Computed values

Q: What does LDA give for a (0001)-oriented slab of Ge$_3$N$_4$ (thickness of about 8 Å, with substitution of the outermost N by P)?
A: The ionization energy is 6.0 eV.